Calculated properties

When interstitial O at the Σ7 (321)[-111] symmetric tilt grain boundary in CsCl-type RuAl (1.0 at/nm² of solute) is calculated with DFT (r2SCAN) (remark: not checked against measurements), the E_seg at the most stable site vs. the same site type in bulk RuAl (negative if bound) is -1.01 eV.